Calculated properties

Sc₄Sn (Imma, no. 74); r2SCAN; net magnetic moment μ: 0.63 μB/atom